At the rev-vdW-DF2 level, the surface reaction HCN(a) → CH(a) + N(a) on the Si termination of tetragonal WSi2(112) in the presence of 12.1 preadsorbed N atoms per nm² (1.24 nm² cell) (remark: the layer has a lower arrangement that the search missed; the barrier may be too high, as the path starts above the reactants' lowest state; the saddle has no imaginary mode on a rigid slab; the surface itself rearranges; counts from the reactant's rearranged layer; the top may be too high, as its layer is in a higher form than the reactant's; may include a further rebuilding of the surface; a lower path, on which other bonds change too, may exist; the barrier may be too low, as DFT didn't follow the whole path) shows a C-N distance in the transition state (breaking bond) of 2.21 Å, a net Bader charge on the adsorbate in the transition state of -2.79 e and a zero-point correction to the forward barrier of -0.04 eV.